Calculated properties

| crystal | space group | system | theory | theoretical largest gap near EF [eV] | theoretical E_LUMO − E_HOMO [eV] |
|---|---|---|---|---|---|
| CdZn3Te4 | #160 | Ga incorporated on the Cd sublattice, 1-in-4 replacement | GGA-PBEsol | 0.625 | 0.000 |
| YAlO2S | #99 | Ca incorporated on the Y sublattice, 12.5% Ca-doped | r²SCAN+rVV10 | 4.084 | 0.000 |
| Ga4PAs2Sb | #6 | neutral antisite Sb on the As sublattice (site 1 of 2), 32-atom simulation cell | r²SCAN+rVV10 | 0.247 | 0.247 |
| GaAl3P2As2 | P-4m2 | Ge substituting for Al (next to 4 As), 1 in 12 | HSE | 1.471 | 0.000 |